{"formula": "Cd4ZnBeS6", "sg": "Cm", "xc": "WC", "remark": "doubtful: it includes the strain energy of another functional's geometry", "formation energy referenced to the Cmc21 phases of BeCd2S3 and ZnCd2S3 [meV/atom]": 3.367}